First-principles data

When a neutral germanium interstitial in trigonal Ge₃Si₅ (P3m1) (32-atom simulation cell, Si-rich chemical potentials) is calculated with MACE-MPA-0 (machine-learned potential), the formation energy E_f is 2.88 eV.
We ran r2SCAN on a neutral Si vacancy (next to 4 Si) in Si3C (R-3m) (32-atom cell, Si-rich) and found that its formation energy E_f is 0.14 eV.
When a neutral B interstitial in CoPdTe4 (P2/m) (under -1.6% of biaxial strain in the (001) plane ({10-10} on the underlying hexagonal axes), 24-atom cell, from the pure elements) is calculated with LDA, the formation energy E_f is 2.22 eV.
When a neutral silver-site vacancy (site 2 of 3) in trigonal AuAg₅ (P3̄m1) (24-atom simulation cell, Au-rich chemical potentials) is calculated with PBEsol (remark: doubtful), the formation energy E_f is 0.96 eV.
We ran AM05 on neutral antisite lithium on the niobium sublattice in triclinic KLi₄NbO₅ (P1̄) (44-atom cell, chemical potentials of the pure elements) (remark: doubtful: it includes the strain energy of another functional's geometry) and found that its formation energy E_f is 11.86 eV.
We ran PBE+D3 on a neutral tellurium interstitial in monoclinic BiSb₃SeTe₅ (Cm) (30-atom cell, chemical potentials of the pure elements) (remark: doubtful: it includes the strain energy of another functional's geometry) and found that its formation energy E_f is 2.18 eV.
We ran PET-OMat-S (machine-learned potential) on a neutral indium-site vacancy in rhombohedral InAl₃O₆ (R3) (40-atom cell, chemical potentials of the pure elements) and found that its formation energy E_f is 7.18 eV.
We ran r2SCAN on neutral antisite selenium on the silicon sublattice in tetragonal CuAlSiSe₄ (I4̄) (35-atom cell, chemical potentials of the pure elements) (remark: doubtful: it includes the strain energy of another functional's geometry) and found that its formation energy E_f is 2.83 eV.